DFT results

Compound	Space group	Case	Method	Result
GaSeS	P1, #1	-	HSE06	computed smallest direct gap 1.877 eV
Hf3Nb	Cmcm, #63	-	PBEsol	volume 20 Å³/atom
Ni3AgCu2Al2	Pmmm, #47	-	EAM (force field)	shear modulus (Hill average) 27.46 GPa; Young's modulus (Hill average) 75.27 GPa; Poisson's ratio (Hill average) 0.371; longitudinal speed of sound in a polycrystal 4.354 km/s; transverse speed of sound in a polycrystal 1.974 km/s; elastic Debye temperature 276.9 K
Zn3CuS4	P-43m, #215	uniaxial strain ε = +2% along [111]	v2-sregTM	computed band gap 0.0 eV
La5InSe4	I4/m, #87	-	r2SCAN	density of states within about 0.2 eV of the Fermi level 0.445 states/eV per atom
silver(I) cyanide	P6mm, #183	-	LDA	hole mass (harmonic mean over directions) 1.390 m_e
Hg3Be2Se4Te	Imm2, #44	-	HSE06	computed smallest direct gap 0.638 eV
Ga3AlNP3	Pmm2, #25	-	PET-OMat-S (machine-learned potential)	bulk modulus 90 GPa